Cd$_{2}$SnSiO$_{6}$ [R3, rhombohedral], $\mathrm{Al_{Sn}}$, 1 in 4 / r2SCAN / net spin moment of the cell 1 μB / largest spin moment on one atom 0.093 μB
LaCoN$_{3}$ (lanthanum cobalt nitride) [C2/m, monoclinic], $\mathrm{Fe_{Co}}$, 8.33% Fe / r2SCAN (remark: doubtful) / net spin moment of the cell 1 μB / largest spin moment on one atom 1.682 μB
thortveitite (scandium disilicate) [C2/m, monoclinic], $\mathrm{Ge_{Sc}}$, 1 in 6 / r2SCAN / net spin moment of the cell 0.999 μB / largest spin moment on one atom 0.363 μB
Ca5Ga2N4 [P21/c], Sc substituting for Ca (site 3 of 3), 1 in 20 / vdW-DF2 (remark: doubtful: the run may have ended in a false, metastable or unconverged electronic or spin state) / net spin moment of the cell 0.453 μB
Al$_{6}$C$_{3}$N$_{2}$ [R-3m, rhombohedral], $\mathrm{Rh_{Al}}$ (next to 1 N), 1 in 24 / N12 (remark: doubtful: the moment doesn't fit the electron count, so bands are partly filled on this k-mesh) / net spin moment of the cell 0.558 μB / largest spin moment on one atom 0.246 μB
zircon gadolinium vanadate, $\mathrm{Ca_{Gd}}$, 1 in 6 / PBEsol / net spin moment of the cell 34 μB / largest spin moment on one atom 6.868 μB
RbAg$_{3}$Te$_{2}$ (rubidium silver telluride) [P-1, triclinic], $\mathrm{Mn_{Ag}}$ (next to 7 Ag and 3 Te), 1 in 18 / r2SCAN+rVV10 (remark: doubtful: the moment doesn't fit the electron count, so bands are partly filled on this k-mesh) / net spin moment of the cell 4.25 μB / largest spin moment on one atom 4.192 μB
corundum-type indium(III) oxide, $\mathrm{Cu_{In}}$, 25% Cu / PBEsol / net spin moment of the cell 2 μB / largest spin moment on one atom 0.914 μB
Ca$_{3}$PBr$_{3}$ [Pm-3m, cubic], $\mathrm{Cu_{Ca}}$, 16.7% Cu / PBEsol+D3(BJ) / net spin moment of the cell 0.964 μB / largest spin moment on one atom 0.296 μB
L12 Ni$_{3}$Fe, $\mathrm{Cd_{Ni}}$, 1 in 24 / PBEsol+SOC (remark: doubtful) / net spin moment of the cell 36.3 μB
Sr$_{4}$Te$_{3}$ (strontium telluride) [R-3m, rhombohedral], neutral $\mathrm{V_{Sr}}$ (6-fold site), 28-atom cell / r2SCAN+D3(BJ) (remark: doubtful: the moment doesn't fit the electron count, so bands are partly filled on this k-mesh) / net spin moment of the cell 1.786 μB / largest spin moment on one atom 0.071 μB
tribarium silicate [I4/mcm, tetragonal], $\mathrm{Re_{Si}}$, 1 in 4 / PBEsol / net spin moment of the cell 1 μB / largest spin moment on one atom 0.345 μB
Mo$_{4}$SSe$_{2}$Te$_{5}$ [P3m1, trigonal], neutral $\mathrm{F_{i}}$, 36-atom cell / r2SCAN+rVV10 (remark: doubtful) / net spin moment of the cell 0.387 μB / largest spin moment on one atom 0.100 μB
Ba$_{2}$HfFeO$_{6}$ (barium hafnium iron oxide) [Fm-3m, cubic], neutral $\mathrm{V_{O}}$, 30-atom cell / HISS / net spin moment of the cell 14 μB / largest spin moment on one atom 4.161 μB
Ba2Se3S [P1], As substituting for Se (site 2 of 3), 1 in 18 / r2SCAN+D4 / net spin moment of the cell 1 μB / largest spin moment on one atom 0.281 μB
TiN$_{3}$Cl$_{3}$ [P-1, triclinic], neutral $\mathrm{V_{Cl}}$ (site 2 of 3), 28-atom cell / LDA / net spin moment of the cell 1 μB / largest spin moment on one atom 0.571 μB
Mg$_{3}$Nb$_{6}$O$_{11}$ (magnesium niobium oxide) [P-3m1, trigonal], $\mathrm{Mo_{Mg}}$ (4-fold site), 1 in 6 / MS-PBEl (remark: doubtful: the moment doesn't fit the electron count, so bands are partly filled on this k-mesh) / net spin moment of the cell 1.547 μB / largest spin moment on one atom 1.566 μB
Mn$_{2}$ZnC (manganese zinc carbide) [R-3m, rhombohedral], $\mathrm{Ge_{C}}$, 1 in 7 / r2SCAN (remark: doubtful) / net spin moment of the cell 36.63 μB
MgCd$_{3}$S$_{3}$Te [Cm, monoclinic], $\mathrm{Bi_{Te}}$ (next to 3 Cd and 1 Mg), 1 in 4 / r2SCAN (remark: doubtful) / net spin moment of the cell 0.333 μB / largest spin moment on one atom 0.103 μB
lenaite (silver iron sulfide), neutral $\mathrm{S_{Ag}}$, 40-atom cell / r2SCAN+rVV10 / net spin moment of the cell 1 μB / largest spin moment on one atom 3.468 μB
Te$_{2}$SeO$_{7}$, vanadium atom occupying a tellurium lattice site in a sheet, 1 in 8 / mBEEF / net spin moment of the cell 1 μB / largest spin moment on one atom 1.007 μB
cesium nickel trifluoride [R3m, rhombohedral], neutral $\mathrm{V_{Cs}}$ (site 1 of 2), 30-atom cell / r2SCAN+rVV10 (remark: doubtful: the moment doesn't fit the electron count, so bands are partly filled on this k-mesh) / net spin moment of the cell 4.722 μB / largest spin moment on one atom 1.892 μB
VSnSe4, S substituting for Se (next to 2 Sn and 1 V) in a sheet, 4.17% S / r2SCAN / net spin moment of the cell 6.458 μB
Mn1 O6 Ti2 Zn1 [#146], Al-for-Zn substitution, 1 in 4 / HSEsol (remark: doubtful: the run may have ended in a false, metastable or unconverged electronic or spin state) / net spin moment of the cell 19 μB
Ta3NbO10 [Cm], N substituting for O (site 8 of 8), 10% N / optB86b-vdW / net spin moment of the cell 1 μB / largest spin moment on one atom 0.468 μB
Cu3NbS2Te2 [Cmm2], Cl substituting for Te, 1 in 8 / PBEsol / net spin moment of the cell 0.984 μB / largest spin moment on one atom 0.374 μB
rhombohedral Ba$_{2}$BiTaO$_{6}$, $\mathrm{Co_{Ta}}$, 1 in 4 / r2SCAN / net spin moment of the cell 2 μB / largest spin moment on one atom 2.354 μB
zinc blende indium(III) nitride, $\mathrm{Na_{In}}$, 1 in 16 / rev-vdW-DF2 / net spin moment of the cell 1.939 μB / largest spin moment on one atom 0.231 μB
ordered In$_{0.125}$Al$_{0.875}$N [Pm, monoclinic], neutral $\mathrm{V_{N}}$ (site 3 of 8), 32-atom cell / PBEsol (remark: doubtful) / net spin moment of the cell 0.441 μB / largest spin moment on one atom 0.021 μB
B-tantala, $\mathrm{Ir_{Ta}}$, 12.5% Ir / PBEsol / net spin moment of the cell 2 μB / largest spin moment on one atom 0.804 μB
La3MnGaS7 [P63], neutral O interstitial, 24-atom cell / r2SCAN (remark: not the ground state) / net spin moment of the cell 10 μB / largest spin moment on one atom 4.397 μB
Ga4Al4As7Sb [Cm], neutral Al vacancy (site 4 of 4), 32-atom cell / GAM / net spin moment of the cell 0.931 μB / largest spin moment on one atom 0.163 μB